formula, space group, method, result
Sc2MoC3, Pbam, r²SCAN, nearest neighbours (C–C) 1.52 Å; nearest neighbours (Mo–C) 2.07 Å; nearest neighbours (Sc–C) 2.25 Å
BaSrY4Cu2O10, Pmc21, r²SCAN, nearest neighbours (Cu–O) 1.96 Å; nearest neighbours (Y–O) 2.28 Å; nearest neighbours (Sr–O) 2.51 Å; nearest neighbours (Ba–O) 2.55 Å
V2IrSi2, P4/mbm, r²SCAN, nearest neighbours (Ir–Si) 2.34 Å; nearest neighbours (V–Si) 2.55 Å
NaBiMnSe3, P21/m, r2SCAN+rVV10, nearest neighbours (Mn–Se) 2.51 Å; nearest neighbours (Bi–Se) 2.76 Å; nearest neighbours (Na–Se) 3.02 Å
Na2InCrF8, Cmmm, r2SCAN+U, nearest neighbours (Cr–F) 1.87 Å; nearest neighbours (In–F) 2.01 Å; nearest neighbours (Na–F) 2.22 Å
NbPd6Al, P4/mmm, r²SCAN, nearest neighbours (Nb–Pd) 2.76 Å; nearest neighbours (Pd–Al) 2.76 Å; nearest neighbours (Pd–Pd) 2.76 Å
C20H20Cl2CoN4O10, P-1, r2SCAN+rVV10, nearest neighbours (H–O) 0.97 Å; nearest neighbours (H–C) 1.08 Å; nearest neighbours (N–C) 1.34 Å; nearest neighbours (C–C) 1.38 Å; nearest neighbours (O–Cl) 1.44 Å; nearest neighbours (Co–O) 2.01 Å
Ni3ZnN, Pm-3m, r²SCAN, nearest neighbours (Ni–N) 1.86 Å; nearest neighbours (Ni–Zn) 2.63 Å
C22H32MnN12O10, P-1, r2SCAN+rVV10, nearest neighbours (Mn–O) 2.12 Å
CoPd7, Fm-3m, r²SCAN, nearest neighbours (Co–Pd) 2.75 Å; nearest neighbours (Pd–Pd) 2.75 Å
Sr2AgAl3, Cm, r²SCAN, nearest neighbours (Ag–Al) 2.74 Å; nearest neighbours (Al–Al) 2.75 Å; nearest neighbours (Sr–Al) 3.24 Å; nearest neighbours (Sr–Ag) 3.27 Å
CaMn3Sn4O12, Im-3, r2SCAN+U, nearest neighbours (Sn–O) 2.06 Å; nearest neighbours (Mn–O) 2.12 Å; nearest neighbours (Ca–O) 2.75 Å